Crystal & Space group & System & Theory & Result \\
\hline
Ba$_{3}$Ga$_{5}$ & P6$_{3}$/mmc & neutral vacancy on the Ga sublattice (V$_{Ga}$) (4-fold site), 32-atom cell & HSE06 & density of states within about 0.4 eV of the Fermi level 0.357 states/eV per atom \\
RaCa2As2 & P-3m1 & (11-20) surface, 12.2 Å film & r2SCAN & surface energy 0.73 J/m2 \\